compound, case, functional, remark, result
gaseous HfCl4(PMe3), name: tetrachloro(trimethylphosphine)hafnium, ωB97X-D3(BJ), -, Hirshfeld charge of the hafnium atom 0.54 e; Hirshfeld q_min(Cl) -0.23 e; most positive chlorine Hirshfeld atomic charge -0.20 e; Hirshfeld charge on the trimethylphosphine ligand 0.28 e
"amorphous mixed oxide of indium, gallium and zinc in the atomic proportions 1:3:2", "Zn atom (neighbours O at 1.91, 2.00 and 2.04 Å; nearest metal In at 3.05 Å; 1.99 Å from the defect) at an O vacancy (charge +1; the missing O was bonded to 1 In and 2 Zn; nearest metals In at 2.0 Å, Zn at 2.0 Å, Zn at 2.5 Å, In at 3.4 Å and In at 3.4 Å)", HSE06 on r2SCAN geometries, not checked against measurements; a learned potential made the glass; the isotropic part lacks core polarization; this form is never the stable one in HSE06, isotropic ⁶⁷Zn hyperfine coupling constant 136 MHz; principal ⁶⁷Zn hyperfine coupling constant of smallest magnitude 130 MHz; intermediate-magnitude principal value of the ⁶⁷Zn hyperfine tensor 131 MHz; principal ⁶⁷Zn HFCC (largest in magnitude) 148 MHz
polar orthorhombic ZrO₂ (space group 29) with cation-site Zn at 3.12% and compensating O vacancies on 1.56% of the O sublattice, "σ = 0, Zr₃₁ZnO₆₃ SQS (one configuration), monodomain, direction 1 = longest axis, direction 3 = +P defined from the fluorite structure", r2SCAN meta-GGA, not checked against measurements, elastic stiffness coefficient c44 (Voigt notation) 78 GPa; elastic stiffness coefficient c55 (Voigt notation) 74 GPa; elastic stiffness coefficient c66 (Voigt notation) 109 GPa
amorphous HfO2 with 6.7 OH per nm², "bis(cyclopentadienyl)dimethylhafnium adsorbed on a full inhibitor layer of trimethoxy(propyl)silane (bound by Si(nPr)(OMe)3 + H* → SiC5H13O2* + CH4O; 2.5 per nm²), less one molecule per cell,, 1.19 nm² cell", r2SCAN+rVV10, not checked against measurements; one patch of a glass that a learned potential made, "energy of molecular adsorption, with negative values meaning bound -1.04 eV"
"(Y_Zr, V_O) defect pair at the 180° domain wall parallel to (100) in the polar orthorhombic Pca2₁ phase of ZrO₂", "with the tetragonal pattern reversed and the polar layers in register, charge +1, defect at (0, 0, 0) and (0.25, -0.25, 0.25) of the non-polar parent's cell, 3-fold O site, one defect per 51 Å² of wall", PBEsol on r2SCAN+rVV10 geometries, "not checked against measurements; the defect changes its form as the wall passes; a layer can be half reversed, so the wall's places are only nominal; the wall slides freely from some places; the wall is held partway through a step, so it depends on the defects' spacing; uncorrected for its images' field, which can attract the wall", defect–domain-wall binding energy (positive = attractive) 1.181 eV
amorphous Si₃N₄ with surface densities of 4.3 NH₂ and 4.3 NH per nm², "reaction [C2H3O2]* + Mo(CO)6 → [C2H3O2]Mo(CO)5* + CO at a full inhibitor layer of acetic acid (bound by AcOH + NH2* → C2H3O2* + NH3; 4.3 per nm²), lateral cell area 1.16 nm², under 10 Pa of gas", transition-state theory on HSE06-D3(BJ)//r2SCAN+rVV10, not checked against measurements; its edge-sharing tetrahedra may be unusually reactive; one patch of a glass that a learned potential made; the slab has a lower form; with estimated vibrations, "Arrhenius activation energy of the reaction from the adsorbed state at 250 °C 1.39 eV; log10 k_fwd (k_fwd in s⁻¹, adsorbed reactant) at 250 °C -1.3; log10(k_−1/s⁻¹) for the reverse step at 250 °C 9.3; log10 of the reactive sticking probability at 250 °C -12.6"
amorphous Ga-Zn mixed oxide with a molar Ga-to-Zn ratio of 1:5, "Zn atom (neighbours O at 1.90, 1.98 and 2.00 Å; nearest metal Ga at 2.68 Å; 1.94 Å from the defect) at an O vacancy (charge +1; the missing O was bonded to 1 Ga and 3 Zn; nearest metals Ga at 1.5 Å, Zn at 1.9 Å, Zn at 2.2 Å, Zn at 2.3 Å and Zn at 3.4 Å)", HSE06 on r2SCAN geometries, a learned potential made the glass; this form is never the stable one in HSE06, Ns↑ − Ns↓ in the atom's PAW sphere 0.036 electrons; np↑ − np↓ within the atomic PAW sphere 0.052 electrons; local d spin magnetization in the PAW sphere 0.012 electrons
perovskite-type BaZrO₃, "epitaxial (111) film, -2% in-plane biaxial strain, P-1 symmetry, axes apc ≤ bpc ≤ cpc", DFT (PBEsol), the same calculation in r2SCAN+rVV10 missed its lab check; r2SCAN+rVV10 missed a lab check of how strain shifts anatase's soft mode, soft-mode frequency along the a axis 112 cm⁻¹; b-axis soft-mode frequency 112 cm⁻¹; frequency of the soft mode polarized along c 124 cm⁻¹; soft-mode dielectric strength normalised to the sum over all polar phonons (E ∥ a) 0.32; proportion of the ionic dielectric response along b arising from the soft phonon 0.16; fractional soft-mode contribution to ε_ion along c 0.31
"P42/nmc ZrO₂ containing 6.25 cation% La, compensating O vacancies on 1.56% and further uncompensated O vacancies on 3.12% of the O sites", "zero external stress, random alloy modelled by one Zr₃₀La₂O₆₁ SQS", r2SCAN+rVV10, not checked against measurements, "K_VRH 179 GPa; Hill shear modulus, GH 63 GPa"
tetragonal perovskite barium titanium oxide, Mo_{Ba} center, r2SCAN with HSE06 band edges, the perfect host is probably unstable at 0 K; a charge may not be stable, "ZPL energy for hole capture by the +3 charge state 1.91 eV; relaxation energy for hole capture in charge state +3 0.78 eV; mean energy of the phonons coupled to hole capture by a centre of charge +3 70 meV; Huang–Rhys factor (lower bound) for hole capture in the +3 charge state 11.2; ΔEb (classical, nonradiative hole capture, q = +3) 0.41 eV; full width at half maximum of the emission band at room temperature for hole capture at charge +3 0.59 eV"
formation of [VO(C₃H₂O₄)(OH)(H₂O)₂] from [VO(OH)₃] and C₃H₄O₄ in aqueous solution, "ligand, in any protonation state: malonate", ωB97M-V/SMD//B3LYP-D4 with 12 explicit outer waters, "not checked against measurements, and ωB97M-V/SMD's mean absolute error on binding constants is 1.8 log units", log K at 25 °C 2.1; standard-state reaction Gibbs free energy (25 °C) -12.2 kJ mol⁻¹
α-cristobalite SiO₂(101) slab terminated by 4.9 single Si–OH groups per nm² of surface, "etch step (*O)3TiF + HF(g) → (*O)2TiF2···*OH (HF adding across the Ti-O back bond; Ti in place of the reacting Si atom), supercell cross-section 1.63 nm²", r2SCAN+rVV10, -, length of the newly formed Ti–F bond in the product 1.82 angstrom; length of the newly formed O–H bond in the product 0.97 angstrom
decomposition step of surface-bound cyclic CCH₂CH₂CHCCHCH₂CH to cyclic CCCH₂CH₂CCHCH₂CH plus adsorbed H on Ir(111), -, harmonic transition-state theory on RPBE//rev-vdW-DF2, -, log10 k_fwd (s⁻¹) at 200 °C 10.2; log10 k_fwd (s⁻¹) at 300 °C 10.8; log10 k_fwd (s⁻¹) at 400 °C 11.2; base-10 logarithm of the per-site reverse rate constant in s⁻¹ at 300 °C and unit coverages 7.4
gas-phase dissociative ionization e⁻ + Si(SiMe3)Cl2 → SiCl2⁺ + SiMe3 + 2 e⁻, -, r2SCAN-D4//ωB97X-D3(BJ), not checked against measurements, thermodynamic threshold (T = 0 K) 11.25 eV
amorphous In-Ga-Zn oxide (In:Ga:Zn = 5:1:3), "O atom (bonded to 2 In, 1 Ga and 1 Zn; 3.61 Å from the defect) at interstitial H (charge -1; as a hydroxyl; nearest metals Zn at 2.3 Å, Zn at 2.6 Å, Zn at 2.6 Å, In at 2.7 Å and Ga at 3.0 Å)", r2SCAN meta-GGA, "such values missed their lab check; a learned potential made the glass; it may ionize in a larger cell; metals trap two of the electrons, and in HSE06 such forms are almost never as stable as charge +1", ¹⁷O quadrupole coupling constant (C_Q) 2.33 MHz; asymmetry parameter of the nuclear quadrupole interaction 0.51
In₂O₃ in the amorphous phase, "O atom (bonded to 4 In at 2.11 to 2.37 Å), pristine, quenched model 2", r2SCAN with semicore states, such values missed their lab check; a learned potential made the glass, ¹⁷O quadrupole coupling constant (C_Q) 1.81 MHz
amorphous Ga-Zn mixed oxide with a molar Ga-to-Zn ratio of 1:1, "Ga atom (neighbours O at 1.86, 1.87, 1.87 and 1.88 Å; nearest metal Ga at 2.84 Å; 4.26 Å from the defect) at an O vacancy (charge +1; the missing O was bonded to 2 Ga and 2 Zn; nearest metals Zn at 1.9 Å, Ga at 2.0 Å, Ga at 2.5 Å, Zn at 2.6 Å and Zn at 3.1 Å)", r2SCAN meta-GGA, a learned potential made the glass; this form is never the stable one in HSE06, Ns↑ − Ns↓ in the atom's PAW sphere 0.004 electrons; np↑ − np↓ within the atomic PAW sphere 0.005 electrons; local d spin magnetization in the PAW sphere 0.001 electrons
(CH₃)₃CNH₂ on the (0001) surface of cobalt, -, rev-vdW-DF2, -, "d_min(N–Co), adsorbate N to surface Co 2.11 angstrom; max. C-C bond length (adsorbate) 1.54 angstrom; intra-adsorbate C–N bond length 1.51 angstrom"
the reaction CH3C(CH)N* → CH3C(C)N* + H* on Al-terminated Al3Ta(110), -, optB88-vdW//rev-vdW-DF2, not checked against measurements, "energy change of the surface reaction, each species adsorbed on its own 0.45 eV"
"Mo(110), with half a layer of O in threefold hollows (2×1)", "O atom (in C5MoO5; bonded to C, and to Mo of the surface; O-C 1.18 Å, O-surface Mo 2.46 Å) of reacted Mo(CO)6 (split into C5MoO5 (on Mo and O) and CO (on Mo)), coverage 0.89 per nm²", r2SCAN ΔSCF on r2SCAN+rVV10 geometries, not checked against measurements; other products may be lower, "O 1s XPS chemical shift (work function of the adsorbate-free surface added) from O bound to C in gas-phase molybdenum hexacarbonyl -2.77 eV; initial-state part of the O 1s shift (relative to O bonded to C in gaseous hexacarbonylmolybdenum, after adding the adsorbate-free surface's work function) -0.01 eV; final-state (screening) part of the O 1s shift (relative to O bonded to C in gaseous hexacarbonylmolybdenum, after adding the adsorbate-free surface's work function) -2.76 eV"
OH-terminated amorphous Al₂O₃ (7.2 OH nm⁻²), "reaction O-H* + MoO2Cl2 → O-MoO2Cl* + HCl at a full inhibitor layer of methanesulfonic acid (bound by MeSO3H + OH* → CH3SO3* + H2O; 3.6 per nm²), less one molecule per cell,, lateral cell area 1.11 nm², under 10 Pa of gas", transition-state theory on ωB97M-V//r2SCAN+rVV10, not checked against measurements; one patch of a glass that a learned potential made; the slab has a lower form; with estimated vibrations, "Arrhenius activation energy of the reaction from the adsorbed state at 400 °C 1.36 eV; log10 k_fwd (k_fwd in s⁻¹, adsorbed reactant) at 400 °C 3.1; log10 of the reactive sticking probability at 400 °C -5.4"
a (110) superlattice of rutile TiO2 and HfO2, "2 and 1 cation planes in turn, stress-free, space group P-1, the ideal rutile cell's axes a ≤ b", DFT-LDA, the same calculation in r2SCAN+rVV10 missed its lab check; the rutile cell can't hold a distortion that may lower it; undoped rutile TiO2 comes out much too soft, soft-mode frequency along the a axis 154 cm⁻¹; b-axis soft-mode frequency 154 cm⁻¹; frequency of the soft mode polarized along c 58 cm⁻¹; soft-mode dielectric strength normalised to the sum over all polar phonons (E ∥ a) 0.47; proportion of the ionic dielectric response along b arising from the soft phonon 0.52; fractional soft-mode contribution to ε_ion along c 0.25
anatase TiO₂/HfO₂ (001) superlattice, "3 and 1 cation planes in turn, stress-free, space group C2, the ideal anatase cell's axes a ≤ b", DFT (PBEsol), "the same calculation in r2SCAN+rVV10 missed its lab check; functionals disagree on whether it's polar; the cell is polar, so this may be a frozen ferroelectric's response", soft-mode frequency along the a axis 221 cm⁻¹; b-axis soft-mode frequency 221 cm⁻¹; frequency of the soft mode polarized along c 106 cm⁻¹; soft-mode dielectric strength normalised to the sum over all polar phonons (E ∥ a) 0.25; proportion of the ionic dielectric response along b arising from the soft phonon 0.25; fractional soft-mode contribution to ε_ion along c 0.10
adsorbed NbCl₅ on clean anatase-TiO₂(101), "intact molecule, surface coverage 0.86 nm^-2", r2SCAN+rVV10, "at best metastable, as a reacted form is lower in r2SCAN+rVV10", d_min(Cl_ads-Ti_surf) 2.51 angstrom; d_min(Nb_ads-O_surf) 1.88 angstrom; largest change in d(Nb–Cl) from the free to the adsorbed molecule 0.275 angstrom
NH₂* + O* → NH* + OH* on IrAl(110) (Al/Ir termination), -, harmonic transition-state theory on r2SCAN+rVV10//rev-vdW-DF2, the same calculation in rev-vdW-DF2 missed its lab check on barriers, "log10(kf/s⁻¹) at 200 °C, per site at unit coverages 4.0; log10(kf/s⁻¹) at 300 °C, per site at unit coverages 5.6; log10(kf/s⁻¹) at 400 °C, per site at unit coverages 6.7; base-10 logarithm of the per-site reverse rate constant in s⁻¹ at 300 °C and unit coverages 6.3"
wurtzite Al₀.₇₅Sc₀.₂₅N with 2.08% Mg and 2.08% Si on the cation sublattice, "zero stress, single Al₃₄Sc₁₂SiMgN₄₈ SQS, monodomain state", DFT (PBEsol), not checked against measurements, "piezoelectric constant e33 2.28 C m⁻²; piezoelectric constant e31 -0.72 C m⁻²; piezoelectric constant e15 -0.29 C m⁻²; e31,f -2.00 C m⁻²"
3R-indium monoselenide, Taᵢ center, r2SCAN+rVV10 with HSE06 band edges, a lower state may be missing; a charge may not be stable, "ZPL energy for hole capture by the +1 charge state 0.87 eV; relaxation energy for hole capture in charge state +1 0.68 eV; mean energy of the phonons coupled to hole capture by a centre of charge +1 10 meV; Huang–Rhys factor (lower bound) for hole capture in the +1 charge state 66.4; ΔEb (classical, nonradiative hole capture, q = +1) 0.01 eV"
MoBr₄(a) → MoBr₃(a) + Br(a) on the Si-terminated (110) face of Mo₃Si, -, optB88-vdW//rev-vdW-DF2, this method puts whole depositions too far uphill, "energy change of the surface reaction, each species adsorbed on its own -0.52 eV"
an O vacancy with added NH near the interface of amorphous SiO2 on amorphous InGaZnO4 (model 2), 1.3 Å into the amorphous InGaZnO4 from interface 2, HISS, one site in one model; shallow levels aren't counted; the passivant doesn't stay bonded at the defect; includes a wider rearrangement of the stack; its depth differs with its charge, thermodynamically stable charge state with EF at the valence band maximum of amorphous InGaZnO₄ 4 e; stable charge state at the CBM of amorphous InGaZnO₄ 0.00 e
"bare InP(110) following fluorine adsorption, 10.9 × 10¹⁴ cm⁻² F added", "removal of one surface atom as In(g), 1.47 nm^2 surface supercell", RPBE//r2SCAN+rVV10, "not checked against measurements; a rebuilt layer, which a real surface needn't reach; an upper bound", "E_removal (easiest site found, any ligands from the surface) 3.87 eV"
adlayer of WCp on Si-terminated tetragonal WSi2(112), cell cross-section 1.66 nm^2, rev-vdW-DF2, "a forced packing, past saturation", work function at a coverage of 4.8 per nm² 4.00 eV; mean atoms-in-molecules (Bader) net charge per adsorbate at 4.8 per square nanometre 0.05 e
clean Cu(111) surface after addition of 1.5 Br/nm², "recoil ejection of CuBr from the surface, kick along the outward normal to the group CuBr as a whole with ligands that it shared with its neighbours, which has 9 Cu-Cu and 2 Br-Cu bonds to the surface and whose Cu lies 2.02 Å below the highest atom, 0.66 nm² cell at 0 K, one trajectory after a recoil of 5.29 eV", r2SCAN molecular dynamics, -, maximum magnitude of the restoring force acting on the outgoing CuBr 1.80 eV/Å; Δz of CuBr at F_max 1.48 angstrom; angle between the CuBr velocity and the surface normal at the moment of escape 8 °; in-plane centre-of-mass kinetic energy of the CuBr group as it comes free 0.00 eV; kinetic part of the CuBr rovibrational energy at escape 0.44 eV; E_kin of the slab at the instant the ejected CuBr clears the surface 0.17 eV